First-principles data

one sulfur atom introduced into the amorphous Ti42Si8N50 structure, in one cell, at the most stable site, with nearby atoms Ti 2.35, Ti 2.40, Ti 2.46, Ti 2.48, Si 2.61 Å away by r2SCAN meta-GGA (remark: a most stable site has a host atom moved to another place, and a lower one may have been missed; a learned potential made the glass) -> lowest of the three local vibrational mode (LVM) frequencies of S in the frozen host 254 cm-1, S vibrational frequency (host atoms fixed, middle of three modes) 326 cm-1, highest of the three normal-mode frequencies of sulfur in a rigid host 368 cm-1
subsurface interstitial S under the Si/Ti-terminated TiSi(210) surface, axes b < c < a, 1.0 S atoms/nm², most stable site 2.15 to 4.3 Å deep by rev-vdW-DF2 (remark: metastable, as a structure with a displaced host atom lies over 1 eV lower) -> smallest of the three sulfur vibration frequencies in the rigid-lattice approximation 293 cm-1, middle of the three vibrational frequencies of S (host atoms fixed) 345 cm-1, highest of the three S normal-mode frequencies in a rigid host 418 cm-1
transition state for diffusion of S into the Si-terminated C49-TiSi2(021) surface, axes a < c < b, 1.2 S atoms/nm², between its most stable site up to 2.37 Å deep and that 2.37 to 4.73 Å deep by rev-vdW-DF2 (remark: the real surface would probably be partly covered by its own adatoms) -> ν⊥(S) (lower of two modes perpendicular to the path, fixed host) 237 cm-1, S vibrational frequency (higher of two transverse modes, frozen lattice) 587 cm-1